Formula  Symmetry  System  Theory  Result
triclinic Cr₂O₅Te  No. 2  -  r²SCAN  V/N 12.4 Å³/atom
tetragonal FeTa₄Si  No. 124  (1 1 1) slab  r²SCAN  surface energy σ 2.83 J m-2